At the the study of adsorption in HSE06+D4 (starting from r2SCAN's structures) level, a (0 1 0)-oriented surface of Ni2GeP in #61 shows an adsorption energy of Cl by HSE06+D4 of -1.19 eV, an adsorption energy of OH by HSE06+D4 of -0.53 eV and an adsorption energy of Cl less that of OH by HSE06+D4 of -0.66 eV.
At the the study of adsorption in HSE06+D4 (starting from r2SCAN's structures) level, the (010) surface of Li9Ti20N30 in C2/m shows an adsorption energy of Cl by HSE06+D4 of -3.16 eV.
According to the study of adsorption in HSE06+D4 (starting from r2SCAN's structures), the (20-1) surface of Ni3CoTe8 in C2/m has an adsorption energy of Cl by HSE06+D4 of 0.06 eV.
According to the study of adsorption in HSE06+D4 (starting from r2SCAN's structures), a (10-10)-oriented surface of MAX-phase Ti2AlN has an adsorption energy of Cl by HSE06+D4 of -2.30 eV.
At the the study of adsorption in HSE06+D4 (starting from r2SCAN's structures) level, a (0001)-oriented surface of Mg2Ti5N4 in #164 shows an adsorption energy of Cl by HSE06+D4 of -1.94 eV, an adsorption energy of OH by HSE06+D4 of -1.59 eV and an adsorption energy of Cl less that of OH by HSE06+D4 of -0.35 eV.